First-principles data

formula & space group & method & result \\
\hline
triclinic Zn$_7$Ba$_2$F$_{18}$ & P-1 & DFT (r2SCAN) & bulk modulus 79 GPa \\
chalcopyrite GaLiTe$_2$ & I-42d & r2SCAN with the gap of HSE06, with independent particles & film's extinction coefficient k at 248 nm 1.57; film's refractive index n at 248 nm 2.76 \\